LiI in Fm-3m was studied in LDA, where its highest phonon at Γ with LO-TO splitting equals 292 cm⁻¹ and its LO phonon at Γ equals 292 cm⁻¹.